Calculated properties

According to r2SCAN meta-GGA, Cu2IrS4 (copper iridium sulfide) in Imma has an interband part of Im ε(ω) at a photon energy of 0.5 eV of 55, an interband part of Im ε(ω) at a photon energy of 0.75 eV of 27, an interband part of Im ε(ω) at a photon energy of 1 eV of 20, an interband part of Im ε(ω) at a photon energy of 1.25 eV of 11, an interband part of Im ε(ω) at a photon energy of 1.5 eV of 9.3 and an interband part of Im ε(ω) at a photon energy of 2 eV of 6.9.